Simulation summary

- SiHI(ads) on Mo(110): rev-vdW-DF2 (remark: some starts fell apart, so it may be short-lived) net Bader charge on the adsorbate -0.49 e, work function change on adsorption (one adsorbate per 1.12 nm²) 0.15 eV, highest harmonic wavenumber of the adsorbate 1502 cm-1
- HfCl4(ads) on bare monoclinic-phase HfO2(-111), coverage 0.76 per nm², intact: r2SCAN+rVV10 (remark: partly dissociated, with a bond stretched by over 18%) net Bader charge on the adsorbate -0.20 e, vacuum level shift on adsorption 0.83 eV
- SiHI2 surface species on a TaSi2(10-12) slab with silicon termination: rev-vdW-DF2 (remark: some starts fell apart, so it may be short-lived) net Bader charge on the adsorbate -0.39 e, work function change on adsorption (one adsorbate per 1.53 nm²) 0.01 eV, highest harmonic wavenumber of the adsorbate 2074 cm-1
- HNEt2 adsorbed on β-Si3N4(0001) with 6.0 NH2 and 6.0 NH per nm², coverage 0.67 per nm², intact: r2SCAN+rVV10 net Bader charge on the adsorbate 0.01 e, vacuum level shift on adsorption -0.24 eV
- SiH3(NMe2) adsorbed on a free monolayer of MoS2, with one top S in 16 missing, coverage 0.72 per nm², intact: r2SCAN+rVV10 net Bader charge on the adsorbate 0.03 e, vacuum level shift on adsorption -0.20 eV
- Mo(CO)4 adsorbed on the Si-terminated (10-11) surface of hexagonal MoSi2: rev-vdW-DF2 net Bader charge on the adsorbate -1.31 e, work function change on adsorption (one adsorbate per 1.07 nm²) 0.13 eV, highest harmonic wavenumber of the adsorbate 2010 cm-1
- SiMe3(OEt) adsorbed on dried amorphous SiO2, with strained, exposed Si and 1.4 free OH per nm², coverage 0.69 per nm², intact: r2SCAN+rVV10 (remark: one small patch, and a learned potential made the glass; the surface is metastable, as it has a lower form) net Bader charge on the adsorbate 0.05 e, vacuum level shift on adsorption -1.16 eV
- Si(OEt)4 adsorbed on bare Cu(111), coverage 0.67 per nm², intact: r2SCAN+rVV10 net Bader charge on the adsorbate -0.07 e, work function change on adsorption -1.50 eV